Simulation summary

| Compound | Symmetry | Case | Functional | Result |
|---|---|---|---|---|
| TaRuCo2 | P4/mmm | point defect Ru_Ta^×, 32-atom cell, from the pure elements | PBEsol | formation energy 1.78 eV |
| InAl3As4 (100) | I4/mmm | 10.7 Å film | PBEsol | density of states within about 0.2 eV of the Fermi level 0.483 states/eV per atom |